Simulation summary

rhombohedral YAgOSe (R-3m, rhombohedral), (11-20) surface, thickness t = 3.9 Å | hybrid DFT (HSE06) | ionization potential: 5.79 eV
Cr2Ta2C3 (P-1), W substituting for Ta, 1 in 10 | DFT (r2SCAN) | substitution energy: 1.64 eV